DFT results

According to PET-OMat-S (machine-learned potential), AgCuAu₂Sn₂ (Cmme, No. 67) has an enthalpy of formation of -0.10 eV per atom.
At the PBEsol level, Al₄PAs₃ (P3m1, No. 156) shows an enthalpy of formation of -0.46 eV per atom.
According to r2SCAN, Ba3SrTa2O9 (P-3m1) has an enthalpy of formation of -3.31 eV per atom.
At the HSE06 level, HfZrAg (I4mm) (remark: doubtful: it includes the strain energy of another functional's geometry) shows an enthalpy of formation of -0.11 eV per atom.